First-principles data

Crystal & Symmetry & Theory & Remark & Formation energy [eV per atom] \\
\hline
tetragonal yttrium orthoniobate & No. 88 & SevenNet-l3i5 (machine-learned potential) & - & -3.09 \\
VTaC2 & P4mm & DFT-r2SCAN & - & -0.63 \\
hexagonal Sn$_{2}$Se & No. 194 & DFT-r2SCAN & - & -0.02 \\
TaPO5 & P4/nmm & rMS-RPBEl & doubtful: it includes the strain energy of another functional's geometry & -2.40 \\
ScHf2N3 & Immm & DFT (LDA) & doubtful: it includes the strain energy of another functional's geometry & -2.51 \\
Fe2Ni3Pt & P4/mmm & DFT-r2SCAN & - & -0.08 \\
cubic ZrFe$_{4}$Pd & No. 216 & MS1 & - & -0.22 \\
InAlGa2As4 & Amm2 & DFT-r2SCAN & - & -0.46 \\
HfGaZn & Imma & DFT-r2SCAN & - & -0.41 \\
orthorhombic W$_{3}$TiC$_{4}$ & No. 25 & LAK & doubtful: it includes the strain energy of another functional's geometry & -0.12 \\
tetragonal Ti$_{5}$Ni$_{3}$ & No. 123 & DFT-PBEsol & - & -0.32 \\
monoclinic Mo$_{3}$Al$_{2}$Si$_{4}$ & No. 5 & TM & doubtful: it includes the strain energy of another functional's geometry & -0.57 \\
cubic ScPt$_{7}$ & No. 225 & SCAN & - & -0.59 \\
Rb2HOCl & P21/m & r2SCAN+D3(BJ)-ATM & - & -1.78 \\
CdMgS2 & Pmn21 & DFT-r2SCAN & - & -1.24 \\
NaRhF6 & R-3 & DFT-r2SCAN & - & -1.96 \\